First-principles data

According to hybrid DFT (HSE06), LiY₃La₂S₈ in #1 (remark: doubtful: the cell and its end members may not have kept one structure) has a mixing energy relative to La₅LiS₈ and Y₅LiS₈ in the I-4 structure of 14.61 meV atom⁻¹.